Task: estimate the WC result for Mn2Pd3Cu in P4/mmm.
Answer: density of states within about 0.4 eV of the Fermi energy 0.434 states/eV per atom and largest atomic spin magnetic moment 3.838 Bohr magnetons

Q: What does HSE06 give for yttrium silver fluoride (Y2AgF8) in C2/m (in the La2AgF8 lattice)?
A: The density of states within about 0.4 eV of the Fermi energy is 0.213 states/eV per atom.

Task: estimate the HISS result for Bi2Sn3Cd3AsSb3 in Cm.
Answer: density of states within about 0.4 eV of the Fermi energy 0.114 states/eV per atom and ΔH_mix relative to CdSnAsSb (R3m) and CdSnBiSb (R3m) -2.347 meV per atom

Task: estimate the mBEEF result for the Sc-Ni-Ru-Ir compound Sc6NiRu2Ir3 in C2/m (under uniaxial strain of +3% in the [010] direction).
Answer: density of states within about 0.4 eV of the Fermi energy 0.348 states/eV per atom, energy difference ΔE with respect to the unstrained lattice 9.254 meV per atom and axial stress under uniaxial loading (tensile positive) 5.864 GPa